Calculated properties

Task: estimate the Meep, on r2SCAN result for Co3PtBe4 (P4/mmm).
Answer: contrast of the mask's dense lines 97.0 % and mask's difference in best focus between two pitches 6.5 nm

Q: What does Meep, on r2SCAN+rVV10 give for Ta2HfSb (#131)?
A: The contrast of the mask's dense lines is 94.7 % and the mask's difference in best focus between two pitches is 6.0 nm.